DFT results

CaFeRuO4 (P2_1/c) | r2SCAN+U | volume per atom: 10.8 Å³/atom
SnGeO4 (Pbcn) | r2SCAN+rVV10 | volume per atom: 10.5 Å³/atom
RuOs2O6 (Pnnm) | r2SCAN | volume per atom: 10.6 Å³/atom
Sr3Nb2CS4 (P2/m) | r2SCAN | volume per atom: 22.7 Å³/atom
Sr2Sc2O5 (Pmma), NM calculation | r2SCAN | volume per atom: 14.4 Å³/atom
Ba3Sr4Gd3Lu3NiTe12 (R3) | r2SCAN | volume per atom: 35.5 Å³/atom
KSb5O12 (R3m) | r2SCAN | volume per atom: 15.3 Å³/atom
GdFe3Si2 (P6_3/mmc) | r2SCAN | volume per atom: 15.2 Å³/atom
CaFeC (P42/nnm) | r2SCAN | volume per atom: 16.5 Å³/atom
Mg2Ga2O5 (C2/m) | r2SCAN | volume per atom: 9.9 Å³/atom
PtHfTeSe6 (P3m1) | r2SCAN | volume per atom: 26.1 Å³/atom
AgHg2InTe4 (I-42m) | r2SCAN+rVV10 | volume per atom: 34.1 Å³/atom
Co3In2P4 (Pmc21) | r2SCAN+rVV10 | volume per atom: 15.2 Å³/atom
Ti2ON2 (C2/c) | r2SCAN | volume per atom: 10.4 Å³/atom
KNbTe2 (R-3m) | r2SCAN | volume per atom: 30.8 Å³/atom
CuNbO3(CO2) (P-3) | r2SCAN+rVV10 | volume per atom: 13.2 Å³/atom